YTiB4 (yttrium titanium boride) (space group No. 71)
functional: DFT-r2SCAN
N(E) within ~0.2 eV of E_F: 0.236 states/eV per atom
direction-averaged ω_p: 4.787 eV
orientationally averaged ρλ figure of merit: 13.38 10⁻¹⁶ Ω m²

RuGa2Al6 intermetallic (space group No. 189)
functional: r²SCAN+SOC
N(E) within ~0.2 eV of E_F: 0.246 states/eV per atom

MgTaN2 (magnesium tantalum nitride) (space group No. 166)
functional: DFT (LDA)
N(E) within ~0.2 eV of E_F: 0.265 states/eV per atom
average v_F: 6.629 10⁵ m/s

Hf2MoAu intermetallic (space group No. 225)
functional: DFT-r2SCAN
N(E) within ~0.2 eV of E_F: 0.749 states/eV per atom
average v_F: 4.074 10⁵ m/s
direction-averaged ω_p: 4.970 eV
orientationally averaged ρλ figure of merit: 9.555 10⁻¹⁶ Ω m²

YZrZn2 intermetallic (space group No. 225)
functional: DFT-HSE06
N(E) within ~0.2 eV of E_F: 0.638 states/eV per atom
average v_F: 3.583 10⁵ m/s
G_VRH: 44.84 GPa
aggregate Young's modulus Y (VRH): 113.9 GPa
C11: 118.0 GPa
C12: 64.83 GPa

WGeSi (space group No. 15)
functional: DFT-r2SCAN
N(E) within ~0.2 eV of E_F: 0.357 states/eV per atom
direction-averaged ω_p: 3.544 eV
orientationally averaged ρλ figure of merit: 20.00 10⁻¹⁶ Ω m²

Cd3Pd intermetallic (space group No. 139)
functional: PBEsol+SOC
N(E) within ~0.2 eV of E_F: 0.310 states/eV per atom
average v_F: 9.991 10⁵ m/s

Cu2Sb-type AlMnGe
functional: OFR2
N(E) within ~0.2 eV of E_F: 0.345 states/eV per atom
spin polarization ratio near the Fermi energy: 29.32 %
max. atomic spin moment m_s: 2.231 μ_B
observed: ordered moment = 1.7 μB (Cu2Sb type, for Mn, M(I) site)

rhombohedral CuLaO3, biaxially strained by -1.5% in the (10-10) plane
functional: DFT-PBEsol
N(E) within ~0.2 eV of E_F: 0.266 states/eV per atom
strain energy per atom: 3.780 meV per atom
average in-plane stress (σ_xx + σ_yy)/2 (tensile > 0): -3.829 GPa

CuNi3Al4 intermetallic (space group No. 65)
functional: DFT (LDA)
N(E) within ~0.2 eV of E_F: 0.304 states/eV per atom

MgZnRh2N2 (space group P4/mmm)
functional: SG4
N(E) within ~0.2 eV of E_F: 0.639 states/eV per atom

Zr6PdIn intermetallic (space group No. 200)
functional: SCAN+rVV10
N(E) within ~0.2 eV of E_F: 1.081 states/eV per atom

Ti3MoIr2 intermetallic (space group No. 65), biaxially strained by -0.5% in the (001) plane
functional: r²SCAN+SOC
N(E) within ~0.2 eV of E_F: 0.390 states/eV per atom
strain energy per atom: 0.879 meV per atom
average in-plane stress (σ_xx + σ_yy)/2 (tensile > 0): -1.845 GPa

PtCu6Zn (space group P4/mmm)
functional: LDA (VWN)
N(E) within ~0.2 eV of E_F: 0.291 states/eV per atom

TiMoCu2 intermetallic (space group No. 44)
functional: DFT-r2SCAN
N(E) within ~0.2 eV of E_F: 1.025 states/eV per atom
average v_F: 2.005 10⁵ m/s
direction-averaged ω_p: 3.508 eV
orientationally averaged ρλ figure of merit: 11.47 10⁻¹⁶ Ω m²

ordered Sn0.2Ge0.8 (space group No. 160)
functional: DFT-PBEsol
N(E) within ~0.2 eV of E_F: 0.055 states/eV per atom